DFT results

[optB88-vdW] tetragonal Mo2W(110) slab (No. 139), thickness t = 4.4 Å (remark: doubtful: it includes the strain energy of another functional's geometry): surface energy σ = 3.03 J/m²
[PBE] tetragonal ordered Cd0.2Zn0.8Te(100) slab (No. 119), thickness t = 8.9 Å: surface energy σ = 0.22 J/m²
[PET-MAD-S 1.6 (machine-learned potential)] ZrTiNbN3 (Imm2), (010) surface, 6.6 Å film: surface energy σ = 1.19 J/m²
[PBE] hexagonal Al2P3Sc(11-20) slab (No. 187), thickness t = 7.3 Å: surface energy σ = 0.86 J/m²
[PBEsol] monoclinic LaO6Sc2Y(010) slab (No. 8), thickness t = 3.5 Å: surface energy σ = 1.08 J/m²
[PBEsol] thortveitite-type yttrium disilicate(110) slab, thickness t = 16.1 Å: surface energy σ = 1.05 J/m²
[PBE] orthorhombic AgF2Li(100) slab (No. 31), thickness t = 9.4 Å: surface energy σ = 0.28 J/m²
[MACE-MPA-0 (machine-learned potential)] Mg3Cd (Pm-3m), (111) surface, 10.2 Å film: surface energy σ = 0.53 J/m²
[PBEsol] orthorhombic N5Sc3Y2(010) slab (No. 71), thickness t = 4.7 Å: surface energy σ = 1.13 J/m²
[PBEsol] hexagonal Al5Mo(10-10) slab (No. 182), thickness t = 8.5 Å: surface energy σ = 2.11 J/m²
[LDA] alpha-tin monosulfide(110) slab (No. 62), thickness t = 7.6 Å (remark: doubtful: it includes the strain energy of another functional's geometry): surface energy σ = 0.50 J/m²
[PBEsol] 2H-gallium antimonide(10-10) slab, thickness t = 11.2 Å: surface energy σ = 0.47 J/m²
[PBE] monoclinic Co2Si2TiV(010) slab (No. 11), thickness t = 5.4 Å (remark: doubtful: it includes the strain energy of another functional's geometry): surface energy σ = 2.66 J/m²
[SevenNet-l3i5 (machine-learned potential)] Ga3Al2PAs4 (R3m), (11-20) surface, 4.0 Å film: surface energy σ = 0.52 J/m²
[LDA] monoclinic ordered Ga0.5Al0.5Sb(010) slab (No. 8), thickness t = 6.6 Å (remark: doubtful: it includes the strain energy of another functional's geometry): surface energy σ = 0.72 J/m²
[PET-OMAD-S (machine-learned potential)] rutile SnO2 (P42/mnm), (001) surface, 8.0 Å film: surface energy σ = 2.05 J/m²